IrRbTe2 [P-3m1, no. 164] was studied in r2SCAN, where its average volume per atom equals 29.7 Å³/atom.
AgYSn2 [P4/mmm] was studied in HSE06, where its calculated E_g equals 0.00 eV.
O2ScSn [R-3m, no. 166] (at the lattice parameters of InSnO2) was studied in r2SCAN, where its average nearest-neighbor distance equals 2.208 Å and its mean Sc-site bond distance (CN = 6) equals 2.161 Å.
As2Ga2In3P3 [Imm2, no. 44] (ε_biax = +2% in the (001) plane, all other strains zero) was studied in r2SCAN, where its lowest optical-branch frequency at the BZ center (negative for an imaginary mode) equals 52.80 cm⁻¹.
Re3Si4 [I4/mmm, no. 139] was studied in PBEsol, where its lowest optical-branch frequency at the BZ center (negative for an imaginary mode) equals 70.10 cm⁻¹.
In4NSb3 [P3m1, no. 156] was studied in mBEEF, where its density of states within about 0.2 eV of the Fermi energy equals 0.167 states/eV per atom.
Within HSEsol, CdIn2MgPt2 [P-4m2, no. 115] is found to have a density of states within about 0.2 eV of the Fermi energy of 0.396 states/eV per atom.
Within SevenNet-l3i5 (machine-learned potential), Hg6S5Se [C2/m, no. 12] is found to have a bulk modulus B_0 of 70 GPa.
Hf4InPC2 [P-6m2] was studied in HSE06, where its density of states within about 0.2 eV of the Fermi energy equals 0.306 states/eV per atom.
Within HSE06, chalcopyrite-type GeP2Zn ((001) biaxial strain, ε = +3.6%) is found to have a calculated direct band gap of 1.672 eV. In the lab, unstrained GeP2Zn (chalcopyrite, I-42d) shows a smallest direct gap of 2.37 eV (300 K, A transition, pseudodirect material).
Within r2SCAN, Ag2MgS4Sn [P-42m, no. 111] is found to have a reciprocal of the direction-averaged inverse hole effective mass of 0.486 m0.
Within PBEsol, AgAlCu2 [P-6m2, no. 187] (remark: without LO-TO splitting) is found to have an ω_max(Γ) of 325 cm⁻¹.